Calculations on an As vacancy near where Al₂O₃ meets the cation-terminated (001) face of In₀.₅Ga₀.₅As (depth 7.9 Å into In₀.₅Ga₀.₅As from interface 1 (top cation-terminated In₀.₅Ga₀.₅As(001)/Al₂O₃ interface), bonded to 2 Ga and 2 In) with HSE06 (remark: one site in one model; one charge is only metastable; this method missed its lab check) yield a defect transition level (+1/0) above E_V of In₀.₅Ga₀.₅As of 0.76 eV, a trap level (+1/0) below E_C of In₀.₅Ga₀.₅As of -0.24 eV, a (+1/0) charge transition level above the VBM of amorphous Al₂O₃ of 3.17 eV and an E_c − E(+1/0), amorphous Al₂O₃ of 2.27 eV.